DFT results

We ran SOGGA on antimony on the sulfur site in Cu2Rb2STe [Amm2] (1 in every 6 substituted) (remark: doubtful: it includes the strain energy of another functional's geometry) and found that its energy of substitution is 2.5 eV.
When Cu substituting for Cr in V3Cr2 [I4/mmm] (1 in 10) is calculated with r2SCAN+rVV10, the energy of substitution is 0.0 eV.
When ytterbium on the scandium site in IrO6Sc2 [P4_2/mnm] (1 in every 8 substituted) is calculated with r2SCAN+SOC (remark: doubtful: it includes the strain energy of another functional's geometry), the energy of substitution is 1.1 eV.
When P substituting for Se (site 2 of 4) in Ta7Se12 [C2/m] (1 in 24) is calculated with rVV10, the energy of substitution is 0.2 eV.
When tin on the aluminum site (next to 6 Rh and 2 Ru) in Al6Rh5Ru [Immm] (1 in every 12 substituted) is calculated with DFT-PBEsol (remark: doubtful), the energy of substitution is 1.9 eV.
We ran DFT-PBEsol on gallium on the tin site in In3Sn [P4/mmm] (1 in every 8 substituted) (remark: doubtful) and found that its energy of substitution is 0.0 eV.
When silver on the magnesium site (next to 3 Mg, 3 Sn and 8 Y) in Mg3SnY4 [R-3m] (1 in every 12 substituted) is calculated with OFR2 (remark: doubtful: it includes the strain energy of another functional's geometry), the energy of substitution is -0.3 eV.
When aluminum on the cadmium site (site 2 of 3) in Cd3Cl3P [Pm] (1 in every 12 substituted) is calculated with PET-OMat-S (machine-learned potential), the energy of substitution is -0.4 eV.
When As substituting for Se in Pb4S3Se [Pmmm] (1 in 4) is calculated with r2SCAN+rVV10 (remark: doubtful: it includes the strain energy of another functional's geometry), the energy of substitution is 1.7 eV.
When fluorine on the carbon site (next to 6 Zr) in Al2C2HfZr3 [P3m1] (1 in every 8 substituted) is calculated with DFT (r2SCAN), the energy of substitution is -1.4 eV.
When indium on the scandium site (site 2 of 2) in S2Sc6Se3Si [C2/m] (1 in every 18 substituted) is calculated with DFT (r2SCAN), the energy of substitution is 3.5 eV.
We ran DFT (r2SCAN) on gold on the palladium site in PdTa [P4/nmm] (1 in every 16 substituted) and found that its energy of substitution is 0.5 eV.
We ran rev-vdW-DF2 on tin on the gallium site in GaPdRhTi [I-4m2] (1 in every 8 substituted) (remark: doubtful: it includes the strain energy of another functional's geometry) and found that its energy of substitution is 1.3 eV.
We ran MACE-MPA-0 (machine-learned potential) on aluminum on the germanium site in Ca3Ga3Ge2Pd [P31m] (1 in every 6 substituted) and found that its energy of substitution is 0.9 eV.
We ran DFT (r2SCAN) on Ge substituting for Tl in Li2AgTlCl6 [R3] (1 in 4) and found that its energy of substitution is 0.5 eV.
We ran DFT (r2SCAN) on manganese on the nickel site in MgNNiRh2 [P4/mmm] (1 in every 6 substituted) (remark: doubtful: it includes the strain energy of another functional's geometry) and found that its energy of substitution is -0.7 eV.